First-principles data

Crystal & Symmetry & Method & Result \\
\hline
GaAsO₄·H₂O & C2/c & HSE06 & theoretical direct band gap 5.17 eV; theoretical E_gap with SO coupling 5.17 eV \\
MgIn2Te4 & P-42m & r2SCAN + SOC & ΔSO 0.74 eV; VB spin splitting 0.00 meV; k-linear spin-splitting coefficient of the valence band 0.19 eV Å; conduction-band spin splitting Δc 0.00 meV; conduction-band spin-splitting constant α 0.27 eV Å \\
serrabrancaite (MnPO₄·H₂O) & - & r2SCAN+U & mean atoms-in-molecules (AIM) charge on Mn 1.95 e; mean atoms-in-molecules (AIM) charge on H 0.65 e; mean atoms-in-molecules (AIM) charge on P 3.90 e; mean atoms-in-molecules (AIM) charge on O -1.43 e \\
LiY2Os & Fm-3m & r²SCAN & mean Li Bader volume 3.7 Å^3; mean Y Bader volume 18.0 Å^3; mean Os Bader volume 43.6 Å^3 \\
CeMoO4Br & Pc & r2SCAN+U & net magnetization 0.14 μB/atom \\
Cr(BF₄)F & C2/c & r2SCAN+U & mean atoms-in-molecules (AIM) charge on Cr 1.64 e; mean atoms-in-molecules (AIM) charge on B 2.52 e; mean atoms-in-molecules (AIM) charge on F -0.83 e \\
Bi₂FeAlO₆ & R3 & r2SCAN+U & maximum spin moment within an atomic sphere 3.95 Bohr magnetons \\
Ca₂Pd₅Zn₂In & P4/mbm & r²SCAN & unscreened Drude ħω_p 4.15 eV; lowest bare plasma energy over all polarisations 3.41 eV; energy of the lowest plasmon mode 9.46 eV; plasmonic figure of merit −ε′/ε″ at 633 nm 0.67; absorptance averaged over the solar spectrum in the opaque limit 37 %; visible light transmission (VLT) through a 10 nm film 37 % \\
TaFeOsAl & F4̄3m & r²SCAN & E_coh (SOC) 6.34 eV per atom \\
C₁₀H₁₂CuN₄O₄ & P2₁/c & r2SCAN+rVV10 shifted to the HSE06 gap & refractive index for 589 nm light polarised at an angle of 41° to the a-axis 1.58; index of refraction along b at a wavelength of 589 nm 1.66; index of refraction at 589 nm for light polarized 33° from the c-axis 1.75 \\
Sr₃Au₄Al₇ & C2/m & r²SCAN & interband part of Im ε(ω) at a photon energy of 3 eV 9.8; interband part of Im ε(ω) at a photon energy of 5 eV 5.3 \\
YInGa₂S₆ & C2/c & r²SCAN & dNN(Ga–S) 2.25 Å; dNN(In–S) 2.54 Å; dNN(Y–S) 2.70 Å \\